Simulation summary

## HfNiCu (space group #63)
r2SCAN meta-GGA results
remark: metallic, and in good metals electrons carry most of the heat
bulk over shear modulus: 2.49
longitudinal sound speed: 4.73 km/s
transverse sound speed: 2.42 km/s
mean sound speed: 2.71 km/s
Debye temperature: 332 K
minimum lattice thermal conductivity: 0.90 W/(m K)